Task: estimate the LAK on r2SCAN geometries result for an O atom (bonded to 3 In at 2.09 to 2.15 Å) (the lower in coupling of 2 such) in amorphous indium gallium zinc oxide with an atomic ratio of In:Ga:Zn = 4:2:3 (pristine, quenched model 3) (remark: such values missed their lab check; a learned potential made the glass).
Answer: ¹⁷O quadrupolar coupling constant C_Q 5.02 MHz

Task: estimate the RPBE on r2SCAN geometries result for interstitial Rh in amorphous TaC (initially placed in the largest voids and relaxed, averaged over sites) (remark: not checked against measurements; a learned potential made the glass; the glass settled further at some sites).
Answer: solution energy with respect to elemental bulk Rh -0.91 eV

Q: What does ωB97M-V/SMD//B3LYP-D4 with no outer waters give for [Fe(OH)2(H2O)3](aq) (distorted trigonal bipyramidal, quintet)?
A: The Wiberg index for the iron–hydroxide bond is 0.36, the smallest Wiberg bond order among the Fe–OH2 bonds is 0.11 and the highest Wiberg bond index (WBI) between Fe and a coordinated water molecule is 0.14.

Task: estimate the r2SCAN meta-GGA result for a Si dangling bond (backed by two Si and one Ge, a model of the Pb1 centre) near the interface of SiO2 on Si0.75Ge0.25(001) strained to Si (1.0 Å into the Si0.75Ge0.25 from interface 1, total charge -1, reaction: Si-H + H in a bond of the channel → bare Si + H2) (remark: one path at one site in one model; the bonds that change differ from those named; the reactants have a lower arrangement; the same calculation in HSE06 missed its lab check).
Answer: forward barrier height 1.13 eV

Q: What does PBE0-D3(BJ)//ωB97X-D3(BJ) give for the gas-phase dissociation n-C6H14 → CH3CH2CHCH2CH2CH3 + H (parent molecule: hexane) (remark: not checked against measurements)?
A: The BDE(0 K) is 4.00 eV.

Q: What does DFT-LDA give for an anatase TiO2 supercell of 8 formula units containing 1 substitutional Mg (Ti site) and 1 interstitial Mg (lowest-energy config. found, stress = 0, SG P1, ideal anatase axes, a ≤ b, single domain, const. strain, T = 0 K) (remark: the same calculation in r2SCAN+rVV10 missed its lab check; the cell is polar, so this may be a frozen ferroelectric's response)?
A: The Tr(ε_static)/3 is 41.1, the εa(0) is 45.8, the b-axis static k value is 50.1 and the c-axis static κ is 27.5.

Task: estimate the r2SCAN-D4//ωB97X-D3(BJ) result for the gas-phase formation of GeCl3OCH3 and HCl from GeCl4 and CH3OH by protonolysis (remark: the same calculation in ωB97M-V missed its lab check on activation energies).
Answer: enthalpic barrier at 298 K from infinitely separated reactants along the singlet reaction path 54.3 kJ mol⁻¹

Task: estimate the r2SCAN with semicore states result for an O atom (bonded to 1 In, 1 Ga and 1 Zn at 1.89 to 2.12 Å) in a-InGaZnO4 (pristine, quenched model 1) (remark: such values missed their lab check; a learned potential made the glass).
Answer: ¹⁷O quadrupolar coupling constant C_Q -3.05 MHz

Q: What does r2SCAN+rVV10 give for the reaction Ru(tmm)(CO)3 → Ru(tmm)(CO)2* + CO* (Ru(tmm)(CO)3 = tricarbonyl(trimethylenemethane)ruthenium) at a full inhibitor layer of aniline (bound by aniline → C6H6N* + H*; 4.5 per nm²), less one molecule per cell, on bare C54-TiSi2(001) (1.57 nm² cell) (remark: not checked against measurements; a spectator ligand has slipped on or left its metal; from a constrained structure, not a true saddle; other bonds change too; the inhibitors move aside, over an unknown barrier; the slab has a lower form; the top may be a constrained point on the way into the layer)?
A: The transition-state level, with the zero of energy at the separated reactants is 0.58 eV, the activation barrier from the adsorbed state is 1.21 eV and the inhibitor-induced shift in transition-state energy (inhibited minus uninhibited surface, each at its best site) is 2.97 eV.

Task: estimate the DD-r2SCAN result for a Se_O center in alpha-Al2O3 (net spin moment: 0 μB for charge +2, 1 μB for charge +1) (remark: one charge is never the lowest (negative U)).
Answer: ΔQ (+2/+1) 7.79 amu^½ Å and ΔR_max between charge states +2 and +1 0.80 Å

Task: estimate the r2SCAN on r2SCAN+rVV10 geometries result for an O atom (in C7H12HfNO; bonded to H and Hf; accepting an H bond from O, donating an H bond to O) of the adsorbed product of the step O-Hf(C5H5)(NMe2)2* + H2O → O-Hf(C5H5)(NMe2)(OH)* + HNMe2 (earlier: HfCp(NMe2)3 binds at O-H and loses NMe2 as HNMe2) on (101) surface of α-cristobalite SiO2 with a single-silanol density of 4.9 nm⁻² (coverage 0.61 × 10¹⁴ cm⁻²) (remark: the product may have lower forms).
Answer: Bader charge on O in the ground state -1.30 e, Bader charge of O with the core hole (hole charge included) -0.78 e and number of electrons gained by the adsorbate on core-hole formation from Bader analysis, which overestimates the charge transfer 0.14

Q: What does PBEsol on r2SCAN geometries give for a single Ru interstitial in borosilicate glass containing four B per 15 Si atoms (mean over the most stable site of each cell) (remark: not checked against measurements; the glass is a bond-switching model; this method may prefer other sites)?
A: The trap level Et − Ev (2+/+) is 1.20 eV.